DFT results

At the rev-vdW-DF2 level, hexagonal HfTe2 (P6_3/mmc, no. 194) shows a density of states within about 0.2 eV of the Fermi level of 0.295 states/eV per atom, a shear modulus (Hill average) of 15.08 GPa, a Young's modulus (Hill average) of 38.91 GPa, an energy relative to the octahedral (1T) structure of 139.2 meV/atom and a Poisson's ratio (Hill average) of 0.290.
According to GGA-PBE, Sc2AlN3 (I4/mmm) (+2.4% biaxial strain in the (110) plane, other dimensions held) (remark: without LO-TO splitting) has a top optical phonon of 657 cm⁻¹.
At the GGA-PBEsol level, monoclinic MnFe3Ni4 (P2/m, no. 10) (-1.5% equibiaxial strain in (001)) shows a density of states within about 0.2 eV of the Fermi level of 0.952 states/eV per atom, a spin polarisation near the Fermi level of 20.47 %, a largest spin moment on one atom of 2.449 μB and a mean in-plane stress, positive in tension of -7.016 GPa.
According to PET-OMAD-S (machine-learned potential), hexagonal LuGaO3 (P6_3/mmc, no. 194) (+0.5% equibiaxial strain in (0001)) (remark: without LO-TO splitting) has a top optical phonon of 629 cm⁻¹.
According to GGA-PBEsol, monoclinic Ti5Te2Se2 (C2/m, no. 12) (-3.6% equibiaxial strain in (100)) has a lattice constant a of 13.81 Å, a lattice constant b of 3.412 Å, a lattice constant c of 9.204 Å, a density of 6.654 g/cm³, a mean distance to the nearest neighbour of 2.588 Å and a shortest distance from Te to its first shell of neighbours of 2.728 Å.
According to GGA-PBEsol, hexagonal NaSr2AsI2 (P-6m2, no. 187) has a mean electron mass of 0.20 electron masses.
At the GGA-PBE level, a sheet of In3GaTe4 shows a calculated smallest direct gap of 1.294 eV.
According to SevenNet-l3i5 (machine-learned potential), rhombohedral Li2NbSbO6 (R-3, no. 148) has a lowest optical phonon at the zone centre (negative if imaginary) of 125.3 cm⁻¹.